| Crystal | Case | Method | Remark | Result |
|---|---|---|---|---|
| a-Si3N4 with 4.3 NH2/nm² and 4.3 NH/nm² | reaction N-H* + RuCp2 → N-Ru(C5H5)* + CpH (RuCp2 = bis(cyclopentadienyl)ruthenium) at a full inhibitor layer of acetic acid (bound by AcOH + NH2* → C2H3O2* + NH3; 4.3 per nm²), less one molecule per cell,, 1.16 nm² cell | optB88-vdW//r2SCAN+rVV10 | not checked against measurements; its edge-sharing tetrahedra may be unusually reactive; one patch of a glass that a learned potential made; the slab has a lower form | E_TS relative to the separated reactants 2.30 eV; ΔE‡ (from the adsorbed state) 3.26 eV; ΔE_TS, inhibited minus uninhibited surface, each at its best site 0.82 eV; ΔE, separated reactants → adsorbed products 1.48 eV; overall energy change of reaction from isolated reactants to isolated products 2.09 eV |
| a-SiO2 slab with 4.1 surface OH per nm² | reaction O-[C3H9Si]* + HfCp2Cl2 → O-Hf(C5H5)2Cl* + [C3H9Si]Cl (HfCp2Cl2 = dichlorobis(cyclopentadienyl)hafnium) at a full inhibitor layer of (dimethylamino)trimethylsilane (bound by SiMe3(NMe2) + H* → SiC3H9* + C2H7N; 2.8 per nm²), less one molecule per cell,, 1.45 nm² cell | HSE06-D3(BJ)//r2SCAN+rVV10 | not checked against measurements; a higher saddle may lie on the way; one patch of a glass that a learned potential made; the slab has a lower form | E_TS relative to the separated reactants 2.38 eV; ΔE‡ (from the adsorbed state) 3.33 eV |
| Ru(0001) (clean surface) | reaction [C4H7O]* + Ru(PhEt)(Et-chd) → [C4H7O]Ru(PhEt)* + Et-chd (Ru(PhEt)(Et-chd) = (1-ethyl-1,4-cyclohexadiene)(ethylbenzene)ruthenium) at a full inhibitor layer of butanal (bound by butanal → C4H7O* + ½ H2; 3.8 per nm²), less one molecule per cell,, 1.57 nm² cell | rev-vdW-DF2//r2SCAN+rVV10 | not checked against measurements; from a constrained structure, not a true saddle | E_TS relative to the separated reactants 1.06 eV; ΔE‡ (from the adsorbed state) 1.83 eV |
| W(110) (clean surface) | reaction Mo(NtBu)2(NMe2)2 → Mo(NtBu)(NMe2)2* + NtBu* (Mo(NtBu)2(NMe2)2 = bis(tert-butylimido)bis(dimethylamido)molybdenum) at a full inhibitor layer of acetic acid (bound by AcOH → C2H3O2* + ½ H2; 7.4 per nm²), less one molecule per cell,, 1.48 nm² cell | optB88-vdW//r2SCAN+rVV10 | not checked against measurements; a surface atom is drawn up, over an unknown barrier; from a constrained structure, not a true saddle; the inhibitors move aside, over an unknown barrier | E_TS relative to the separated reactants 7.60 eV; ΔE‡ (from the adsorbed state) 8.42 eV; ΔE_TS, inhibited minus uninhibited surface, each at its best site 12.10 eV |
| organosilicate glass (SiCOH) with CH3/Si = 1/3 (Si30C10O55H30 model) | reaction Si-O + HCl → Si-Cl + H-O of one molecule with one Si-O bond, at one 1.62 Å bond picked as typical, with the attacked Si bonded to 4 O, and the leaving O to 2 Si at an angle of 137° to the bond | r2SCAN+rVV10 | barely checked against measurements; the glass is a bond-switching model; probably about 0.2 eV too low, to judge by coupled cluster on molecules; the highest of 2 saddles; a higher saddle may lie on the way | transition-state energy relative to the gas-phase molecule and pristine glass 1.29 eV; E_TS − E(lowest state of the molecule beside the bond) 1.48 eV |
| a-Al2O3 slab with 7.2 surface OH per nm² | reaction O-H* + Hf(NMe2)4 → O-Hf(NMe2)3* + HNMe2 (Hf(NMe2)4 = tetrakis(dimethylamido)hafnium) at a full inhibitor layer of acetylacetone (enol) (bound by Hacac + OH* → C5H7O2* + H2O; 3.6 per nm²), less one molecule per cell,, 1.11 nm² cell | HSE06-D3(BJ)//r2SCAN+rVV10 | not checked against measurements; an unconfirmed saddle; one patch of a glass that a learned potential made; the slab has a lower form | E_TS relative to the separated reactants 0.66 eV; ΔE‡ (from the adsorbed state) 1.44 eV |
| hydroxylated m-ZrO2(-111) surface (4.5 bridging OH/nm²) | reaction Zr(NMe2)4 → Zr(NMe2)3* + NMe2* (Zr(NMe2)4 = tetrakis(dimethylamido)zirconium) at a full inhibitor layer of acetic acid (bound by AcOH + OH* → C2H3O2* + H2O; 4.5 per nm²), less one molecule per cell,, 1.33 nm² cell | optB88-vdW//r2SCAN+rVV10 | not checked against measurements; from a constrained structure, not a true saddle | E_TS relative to the separated reactants -0.20 eV; ΔE‡ (from the adsorbed state) 1.09 eV; ΔE_TS, inhibited minus uninhibited surface, each at its best site 1.23 eV |
| amorphous HfO2 | reaction Hf-O + NH3 → Hf-NH2 + H-O of one molecule with one Hf-O bond, at one 1.92 Å bond picked for a low transition state and for a low product, with the attacked Hf bonded to 7 O, and the leaving O to 2 Hf at an angle of 113° to the bond | rev-vdW-DF2 on r2SCAN+rVV10 geometries | barely checked against measurements; a learned potential made the glass; other bonds change too; probably about 0.2 eV too low, to judge by coupled cluster on molecules; the search is unsure in glasses with a metal; the attacked bond doesn't fully break | transition-state energy relative to the gas-phase molecule and pristine glass 0.26 eV |
| a-TiO2 slab with 4.1 surface OH per nm² | reaction [C4H10O3P]H* + Hf(NMe2)4 → [C4H10O3P]Hf(NMe2)3* + HNMe2 (Hf(NMe2)4 = tetrakis(dimethylamido)hafnium) at a full inhibitor layer of butylphosphonic acid (bound by BuPO3H2 + OH* → PC4H10O3* + H2O; 3.4 per nm²), 1.46 nm² cell | optB88-vdW//r2SCAN+rVV10 | not checked against measurements; from a constrained structure, not a true saddle; one patch of a glass that a learned potential made | E_TS relative to the separated reactants -1.44 eV |
| bare TiN(100) | reaction [CH3O]* + Hf(NMe2)4 → NMe2* + [CH3O]Hf(NMe2)3 (Hf(NMe2)4 = tetrakis(dimethylamido)hafnium) at a full inhibitor layer of trimethoxy(propyl)silane (bound by Si(nPr)(OMe)3 → SiC5H13O2* + CH3O*; 1.7 per nm²), 1.78 nm² cell | optB88-vdW//r2SCAN+rVV10 | not checked against measurements; an unconfirmed saddle | E_TS relative to the separated reactants 0.26 eV |
| OSG network (SiCOH) of composition Si27C18O45H54 with 1.5 silicon atoms per CH3 group | reaction Si-O + H2S → Si-SH + H-O of one molecule with one Si-O bond, mean over 3 typical bonds | r2SCAN+rVV10 | barely checked against measurements; the glass is a bond-switching model; probably about 0.2 eV too low, to judge by coupled cluster on molecules | transition-state energy relative to the gas-phase molecule and pristine glass 1.89 eV; E_TS − E(lowest state of the molecule beside the bond) 2.14 eV |